Computed values

We ran DFT-r2SCAN on La₄O₅Te₃Th in #129 and found that its crystal density is 7.13 g cm⁻³, its formation energy ΔE_cp relative to the most competing phases is 28 meV atom⁻¹ and its cohesive energy is 6.49 eV/atom.